DFT results

| formula | case | theory | remark | result |
|---|---|---|---|---|
| isolated slab with 8 metal-atom layers built from bulk ferroelectric Pca21 Hf0.5Zr0.5O2 in the (011) orientation | polar axis along c, alternating Hf and Zr planes, 1 H2O adsorbed per 37 Å² surface cell on each side | PBEsol on r2SCAN+rVV10 geometries | the same calculation in r2SCAN+rVV10 missed its lab check; includes the effect of the field from its faces' net charge; it may have no barrier to the lower form; rough, as the bare film leaves this phase; only metastable | energy of adsorption on the initially bare film, per H2O (negative when energetically favoured) -0.924 eV |
| isolated slab with 6 metal-atom layers built from bulk ferroelectric Pca21 ZrO2 in the (001) orientation | polar axis [001], adsorbed species: NH2⁻ (positive face) and H⁺ (negative face), 1 each per 27 Å² | r2SCAN on r2SCAN+rVV10 geometries | not checked against measurements; rough, as the bare film leaves this phase | ΔE per surface charge pair added by NH3 uptake, vs. the bare slab (negative if favorable) -0.614 eV |
| free-standing wurtzite (P6_3mc) AlN(0001) slab with 3 cation layers | 2×2 cell, with 1 × (N³⁻ added on the positive face and N³⁻ taken off on the negative face) per 33 Å² cell | LDA on r2SCAN+rVV10 geometries | not checked against measurements; unsure, as the film's gap is nearly or fully closed in r2SCAN+rVV10; rough, as the bare film leaves this phase | energy change relative to the bare film per pair of surface charges added (negative = favorable) 6.167 eV |
| isolated slab with 4 metal-atom layers built from bulk ferroelectric Pca21 HfO2 in the (001) orientation | bulk polarization along c, 1×2 supercell, transfer of 1 O²⁻ per 52 Å² cell to the positive termination from the negative one, polarity assigned as cleaved | PBEsol on r2SCAN+rVV10 geometries | not checked against measurements; the film left that phase as it relaxed, and what it became depends on the search; rough, as the bare film leaves this phase | energy change relative to the bare film per pair of surface charges added (negative = favorable) -0.064 eV |